Simulation summary

| formula | system | method | remark | result |
|---|---|---|---|---|
| Ru(0001), with a quarter layer of O in hcp hollows (2×2) | N atom (bonded to 2 C and Ti; one of 2 alike) of intact adsorbed Ti(NMe2)4, coverage 0.99 per nm² | RPBE ΔSCF on r2SCAN+rVV10 geometries | not checked against measurements | core-level N 1s binding-energy shift (relative to N bonded to 2 C and Ti in gaseous Ti(NMe2)4, after adding the adsorbate-free surface's work function) 0.36 eV |
| surface-hydroxylated m-HfO2(-111) (2.3 OH_t and 2.3 OH_br per nm²) | N atom (in C4H13HfN2; bonded to 2 C and Hf, and to Hf of the surface) of the adsorbed product of the step O-Hf(NMe2)3* → O-HfH(NMe2)2* + MeN=CH2 (earlier: Hf(NMe2)4 binds at O-H and loses NMe2 as HNMe2), at a coverage of 0.76/nm² | HSE06 ΔSCF on r2SCAN+rVV10 geometries | not checked against measurements; the product may have lower forms | core-level N 1s binding-energy shift (relative to N bonded to 2 C and Hf in gaseous Hf(NMe2)4) 0.21 eV |
| β-Si3N4(0001) surface with 6.0 NH2 and 6.0 NH groups per nm² | N atom (in CH5InN; bonded to 2 H and In; accepting 2 H bonds from N) of the adsorbed product of the step N-InMe2* + NH3 → N-InMe(NH2)* + CH4 (earlier: InMe3 binds at N-H and loses Me as CH4), at a coverage of 0.67/nm² | r2SCAN ΔSCF on r2SCAN+rVV10 geometries | not checked against measurements; the product may have lower forms | core-level N 1s binding-energy shift (relative to N bonded to 3 H in gaseous NH3) -3.89 eV; initial-state part of the N 1s shift (relative to N bonded to 3 H in gaseous NH3) -1.17 eV; final-state (screening) part of the N 1s shift (relative to N bonded to 3 H in gaseous NH3) -2.72 eV |
| low-cristobalite SiO2 (101) facet terminated by single silanols at 4.9/nm² | N atom (in C8H14HfNO; bonded to 2 C and Hf) of the adsorbed product of the step O-Hf(C5H5)(NMe2)2* + MeOH → O-Hf(C5H5)(NMe2)(OMe)* + HNMe2 (earlier: HfCp(NMe2)3 binds at O-H and loses NMe2 as HNMe2), at a coverage of 0.61/nm² | PBEsol ΔSCF on r2SCAN+rVV10 geometries | not checked against measurements; the product may have lower forms | core-level N 1s binding-energy shift (relative to N bonded to 2 C and Hf in gaseous HfCp(NMe2)3) 0.18 eV |